First-principles data

Task: estimate the optB88-vdW result for Ge2 Ru2 Sc1 in I4/mmm, no. 139.
Answer: density of states within about 0.4 eV of the Fermi energy 0.563 states/eV per atom